Calculated properties

compound & symmetry & method & DOS within ~0.4 eV of E_F [states/eV per atom] \\
\hline
Pt2Al3 & #164 & r²SCAN & 0.178 \\